Simulation summary

compound  space group  system  method  remark  isotropic ¹⁹⁷Au hyperfine coupling a [MHz]  axial ¹⁹⁷Au hyperfine coupling b (A∥ = a + 2b) [MHz]
4H-SiC  P63mc  Au on Si's site, 4H polytype, charge +1, spin 1, on the hexagonal site of Si, about Cs symmetry, nucleus: Au with 4 C at 2.09 to 2.14 Å, part of the defect, 2.14 Å from the atom with the most spin  PBEsol on HSE06 geometries  transition-metal guests' couplings missed their lab check; the ground state is unsure; the orbital term is left out, and may be large  -33.5  -8.91
elemental silicon-I  -  interstitial Mn atom next to a substitutional Au dopant, charge -1, spin 5/2, about C3v symmetry, nucleus: Au with 4 Si at 2.33 to 2.43 Å and 1 Mn at 2.52 Å, part of the defect, 2.52 Å from the atom with the most spin  DD-PBE0 on HSE06 geometries  transition-metal guests' couplings missed their lab check; sensitive to the k-mesh  1.79  -0.86